Simulation summary

We ran r²SCAN on Nd6 O25 Ti8 (C2/c) (remark: without LO-TO splitting) and found that its highest Γ-point phonon frequency is 1036 cm⁻¹.